Computed values

At the r2SCAN on r2SCAN+rVV10 geometries level, an N atom (bonded to 3 Si, and to Cu of the surface) of intact adsorbed trisilylamine on clean Cu(111) (adsorption density 1.14 nm⁻²) shows a ground-state Bader charge of N of -2.26 e, a Bader charge on N in the core-hole state, including the charge of the hole of -1.75 e and an adsorbate Bader electron gain in the core-hole state (overstates charge transfer) of 0.75.
According to r2SCAN meta-GGA, the B_Al-v_N associate in 2H-AlN (charge -1, atom: N with 1 B at 1.55 Å and 3 Al at 1.90 to 1.94 Å, 1.5 Å from the defect) has a ground-state Bader charge of N of -2.37 e and a Δq_Bader(N) relative to the pristine bulk of 0.03 e.
According to r2SCAN on r2SCAN+rVV10 geometries, an N atom (bonded to 3 C, and to Hf of the surface) of intact adsorbed NEt3 on OH-terminated m-HfO₂(1̄11) (terminal OH: 2.3 nm⁻², bridging OH: 2.3 nm⁻²) (adsorption density 0.76 nm⁻²) has a ground-state Bader charge of N of -1.10 e, a Bader charge on N in the core-hole state, including the charge of the hole of -1.12 e and an adsorbate Bader electron gain in the core-hole state (overstates charge transfer) of 0.15.
According to r2SCAN on r2SCAN+rVV10 geometries, an N atom (in C8H25N4Zr; bonded to H, 2 C and Zr; donating an H bond to O) of reacted Zr(NMe2)4 (turned into C8H25N4Zr (with H from the slab, on O)) on hydroxylated α-quartz SiO₂(0001) (9.7 geminal OH/nm²) (adsorption density 0.70 nm⁻²) (remark: other products may be lower) has a ground-state Bader charge of N of -1.24 e, a Bader charge on N in the core-hole state, including the charge of the hole of -1.23 e and an adsorbate Bader electron gain in the core-hole state (overstates charge transfer) of 0.07.
At the r2SCAN meta-GGA level, the C_Si-P_Si associate in beta-Si₃N₄ (in the q = +1 charge state) shows a Bader partial charge q on one nitrogen atom lying 3.3 Å from the defect center of -2.26 e, a Bader partial charge q on one silicon atom lying 3.4 Å from the defect center of 3.08 e and a mean QTAIM charge q(Si) of 2 atoms 4.2 Å from the centre of the defect of 3.07 e.
According to r2SCAN meta-GGA, the C_B-v_B associate in BN (space group F4̄3m, no. 216) (charge -2, atom: N with 3 B at 1.46 Å, 1.7 Å from the defect) has a ground-state Bader charge of N of -2.20 e and a Δq_Bader(N) relative to the pristine bulk of -0.01 e.
At the r2SCAN on r2SCAN+rVV10 geometries level, an N atom (in C2H6N; bonded to 2 C, and to Ga of the surface) of the adsorbed product of the step Hf(NMe2)4 → Hf(NMe2)3* + NMe2* on bare, unpassivated (110) GaAs (adsorption density 0.74 nm⁻²) (remark: the product may have lower forms) shows a ground-state Bader charge of N of -1.27 e, a Bader charge on N in the core-hole state, including the charge of the hole of -1.19 e and an adsorbate Bader electron gain in the core-hole state (overstates charge transfer) of 0.29.
According to r2SCAN meta-GGA, migration of the N interstitial in Ru₂Al₃ (space group I4/mmm, no. 139) (N adjacent to 3 Al and 1 Ru at the highest saddle for diffusion parallel to the (001) plane) has a QTAIM atomic charge q(N) of -2.11 e and a V_Bader(N) of 12.2 Å^3.